Crystal; Symmetry; Theory; Modulus of rigidity [GPa]; Elastic modulus (E) [GPa]
KMnFe4O8; P21/c; r2SCAN+U; 47; 126
NaMn2FeO4; Pmn21; r2SCAN+U; 29; 79
MnPd2Zn intermetallic; No. 51; r2SCAN; 52; 140
CoFeIn2GaO7; No. 186; r2SCAN+U; 66; 176
ZrTiFe4; F-43m; r2SCAN; 85; 213
FeAlRh2O6; Pmma; r2SCAN+U; 105; 273
Cs2SnI4 (cesium tin iodide); No. 64; r2SCAN+rVV10; 4; 12
BaPd4Sn12; Im-3; r2SCAN; 13; 38
YPS4; No. 14; r2SCAN+rVV10; 6; 17
CsMnTe2 (cesium manganese telluride); No. 119; r2SCAN; 11; 28
Ta2Re2OsIn intermetallic; No. 164; r2SCAN; 123; 320
NiPt intermetallic; No. 51; r2SCAN; 56; 155